According to r²SCAN+rVV10, against HSE06's band edges, a H interstitial defect (Hᵢ) in ottemannite ditin trisulfide has a depth of the defect's deepest level from the nearer band edge of 0.25 eV, an EC − ED of 0.25 eV, an acceptor transition level relative to the valence band maximum of 0.99 eV and a defect formation energy of interstitial hydrogen in the +1 charge state for EF at the top of the valence band of 0.45 eV.

According to GGA-PBEsol, Na₂PtCuAl₄Ge₂ [I4/mmm, No. 139] has an average volume per atom of 17.9 Å³/atom.

At the r²SCAN+U level, CuPtO3 [P-1] shows a calculated band gap Eg of 1.13 eV.

According to r²SCAN+rVV10, Ca(OTf)2 [R-3, No. 148] has a compression modulus of 9 GPa.